Crystal & Symmetry & Method & Result \\
\hline
B2 MgSc & - & LAK & density of states N(E) averaged over approximately E$_{F}$ ± 0.4 eV 0.912 states/eV per atom \\
CdPb$_{3}$SeTe$_{3}$ & #123 & GGA-PBEsol & ρ 8.094 g cm⁻³; mean nearest-neighbour distance 3.117 Å; lattice constant a 6.235 Å; c-axis lattice parameter 6.311 Å; average of the 6 shortest interatomic distances from the Pb site 3.130 Å \\